compound  system  theory  remark  site-to-site variation (1σ) in the Ga 2p core-level shift across the 16 sites where the atom in question is Ga [eV]
InGaZnO4 in a low-density amorphous state at 4.75 g/cm³  nearest metal to an H on metal at an O vacancy holding one H (charge -1; with two electrons trapped on metals)  HSE06 ΔSCF on r²SCAN geometries  not checked against measurements; a learned potential made the glass; most sites may ionize in a larger cell; some sites include a lasting rearrangement of the glass; most sites are probably less stable than at charge +1  0.29